Computed values

hydroxylated monoclinic ZrO2 (001) facet with 7.5 μ-OH groups per nm², Si atom (in C3H9Si; bonded to 3 C, and to O of the surface) of the adsorbed product of the step O-H* + SiMe3(NMe2) → O-SiMe3* + HNMe2, coverage 0.93 × 10¹⁴ cm⁻² / PBEsol ΔSCF on r2SCAN+rVV10 geometries (remark: not checked against measurements; the product may have lower forms) / core-level Si 2p3/2 binding-energy shift (relative to Si bonded to N and 3 C in gaseous SiMe3(NMe2)) -0.43 eV
Si0.5Ge0.5(100)-(2×1), with one H on each dimer atom, Si atom (in Cl3Si; bonded to 3 Cl, and to Si of the surface) of the adsorbed product of the step Si-H* + SiCl4 → Si-SiCl3* + HCl, coverage 0.82 per nm² / PBEsol ΔSCF on r2SCAN+rVV10 geometries (remark: not checked against measurements; one random arrangement of the alloy; the product may have lower forms) / core-level Si 2p3/2 binding-energy shift (relative to Si bonded to 4 Cl in gaseous SiCl4) -3.19 eV
pristine hexagonal La2O3(0001), Si atom (bonded to 2 C and 2 N, and to O of the surface) of intact adsorbed SiMe2(NMe2)2, coverage 0.83 × 10¹⁴ cm⁻² / r2SCAN ΔSCF on r2SCAN+rVV10 geometries (remark: not checked against measurements; a little less sure, as it converged slowly) / core-level Si 2p3/2 binding-energy shift (relative to Si bonded to 2 N and 2 C in gaseous SiMe2(NMe2)2) -0.92 eV / final-state (screening) part of the Si 2p3/2 shift (relative to Si bonded to 2 N and 2 C in gaseous SiMe2(NMe2)2) -1.26 eV
bare InP(110), Si atom (in Cl2HSi; bonded to H and 2 Cl, and to P of the surface) of reacted SiHCl3 (split into Cl2HSi (on P) and Cl (on In)), coverage 0.68 per nm² / HSE06 ΔSCF on r2SCAN+rVV10 geometries (remark: not checked against measurements; other products may be lower) / core-level Si 2p3/2 binding-energy shift (relative to Si bonded to H and 3 Cl in gaseous SiHCl3) -2.26 eV
AlN(0001) surface with three F atoms per four surface Al atoms, Si atom (bonded to 4 H) of intact adsorbed SiH4, coverage 1.00 × 10¹⁴ cm⁻² / HSE06 ΔSCF on r2SCAN+rVV10 geometries (remark: not checked against measurements; the slab has an unscreened polarization field; a bond of the surface opens) / core-level Si 2p3/2 binding-energy shift (relative to Si bonded to 4 H in gaseous SiH4) 0.04 eV
fluorinated monoclinic HfO2(001), with 7.6 bridging F per nm², Si atom (bonded to 2 N and 2 C) of intact adsorbed SiMe2(NMe2)2, coverage 0.95 per nm² / PBEsol ΔSCF on r2SCAN+rVV10 geometries (remark: not checked against measurements; one of several forms of this termination; the surface is metastable, as it has a lower form) / core-level Si 2p3/2 binding-energy shift (relative to Si bonded to 2 N and 2 C in gaseous SiMe2(NMe2)2) 0.70 eV
TaN(100) (cubic, clean, distorted), Si atom (bonded to 3 H and Si, and to N of the surface) of intact adsorbed Si2H6, coverage 0.65 × 10¹⁴ cm⁻² / r2SCAN ΔSCF on r2SCAN+rVV10 geometries (remark: not checked against measurements; the thin slab distorts; the surface is metastable, as it has a lower form; the slab is probably too thin, so it may be 0.4 eV off; at best metastable, as a reacted form is lower) / core-level Si 2p3/2 binding-energy shift (relative to Si bonded to 3 H and Si in gaseous Si2H6, after adding the adsorbate-free surface's work function) -2.02 eV / initial-state part of the Si 2p3/2 shift (relative to Si bonded to 3 H and Si in gaseous Si2H6, after adding the adsorbate-free surface's work function) 1.10 eV / final-state (screening) part of the Si 2p3/2 shift (relative to Si bonded to 3 H and Si in gaseous Si2H6, after adding the adsorbate-free surface's work function) -3.12 eV
a-SiO2 functionalized with OH at 4.1 groups/nm², Si atom (in I2Si; bonded to 2 I, and to 2 O of the surface) of the adsorbed product of the step O-H* + O-SiI3* → (O)2SiI2* + HI (earlier: SiI4 binds at O-H and loses I as HI), coverage 0.69 × 10¹⁴ cm⁻² / r2SCAN ΔSCF on r2SCAN+rVV10 geometries (remark: not checked against measurements; one small patch, and a learned potential made the glass; the surface is metastable, as it has a lower form; the product may have lower forms) / core-level Si 2p3/2 binding-energy shift (relative to Si bonded to 4 I in gaseous SiI4) 0.07 eV / initial-state part of the Si 2p3/2 shift (relative to Si bonded to 4 I in gaseous SiI4) -0.03 eV / final-state (screening) part of the Si 2p3/2 shift (relative to Si bonded to 4 I in gaseous SiI4) 0.10 eV
Ge(100)-(2×1), with one H on each dimer atom, Si atom (in Cl5Si2; bonded to 2 Cl and Si, and to Ge of the surface) of the adsorbed product of the step Ge-H* + Si2Cl6 → Ge-Si(SiCl3)Cl2* + HCl (SiCl3 = trichlorosilyl), coverage 0.78 per nm² / r2SCAN ΔSCF on r2SCAN+rVV10 geometries (remark: not checked against measurements; the product may have lower forms) / core-level Si 2p3/2 binding-energy shift (relative to Si bonded to 3 Cl and Si in gaseous Si2Cl6) -2.94 eV / initial-state part of the Si 2p3/2 shift (relative to Si bonded to 3 Cl and Si in gaseous Si2Cl6) -0.97 eV / final-state (screening) part of the Si 2p3/2 shift (relative to Si bonded to 3 Cl and Si in gaseous Si2Cl6) -1.97 eV